gallium nitride (GaN), Se_N defect, charge state +1 by DFT (PBEsol) => on-site IFC of Se (softest axis) 16.6 eV/Å², on-site force constant of Se along the intermediate principal axis 16.6 eV/Å², on-site spring constant k_max of selenium in the direction of greatest stiffness 17.1 eV/Å²
beta-silicon nitride, Se_N defect, site: N, Wyckoff 2c (3-fold axis), charge state: +1 by hybrid DFT (HSE06) (remark: its small supercell probably lowers the symmetry) => on-site IFC of Se (softest axis) 6.7 eV/Å², on-site force constant of Se along the intermediate principal axis 30.7 eV/Å², on-site spring constant k_max of selenium in the direction of greatest stiffness 30.7 eV/Å²
wurtzite AlN [P63mc], Se on N's site, charge -1 by DFT (r2SCAN) => on-site IFC of Se (softest axis) 15.9 eV/Å², on-site force constant of Se along the intermediate principal axis 19.2 eV/Å², on-site spring constant k_max of selenium in the direction of greatest stiffness 19.7 eV/Å²